First-principles data

RPBE gives a •C≡C3 dangling-bond defect centered on a top-layer Si site near the SiO2/4H-SiC{0001} interface (model 4) (0.9 Å into the 4H-SiC from interface 1, the Si face, (0001), of 4H-SiC against SiO2, total charge 0, reaction: C• + HCl → C-Cl + H) (remark: one path at one site in one model; not checked against measurements) an initial-state energy on the reaction path, measured from the bare neutral dangling bond and isolated HCl of 1.72 eV, an E_TS − E(DB⁰) − E(HCl, gas) of 3.12 eV, a ΔE_FS vs. DB⁰ + HCl(g) of 3.07 eV and a ΔE(∞), reactants and products each at infinite separation of 2.73 eV.